Compound  Symmetry  Functional  net magnetization [μ_B/atom]
LuBaHO2  P212121, orthorhombic  DFT (r2SCAN)  0.00
Rh3SnBi  P-6m2  r²SCAN+rVV10  0.00
bismuth tantalate  P2/c, monoclinic  DFT (r2SCAN)  0.00
lead selenide  Cmcm, orthorhombic  vdW-DF-cx  0.00
NiLa2Si  Pmmn, orthorhombic  DFT (r2SCAN)  0.00
WNbTe4  Pmn21, orthorhombic  r²SCAN+rVV10  0.00
Mo2TaAgS6  Cmc21, orthorhombic  r²SCAN+rVV10  0.00
Mo3W10TiS  P4/nmm, tetragonal  DFT (r2SCAN)  0.00
IrGd4Te3  P21/m, monoclinic  r²SCAN+rVV10  1.87
Zr3Au2CaO8  P-3m1, trigonal  DFT (r2SCAN)  0.00
MgSnO4H2  C2/m, monoclinic  DFT (r2SCAN)  0.00
NbTiSi4  F222, orthorhombic  r²SCAN+rVV10  0.00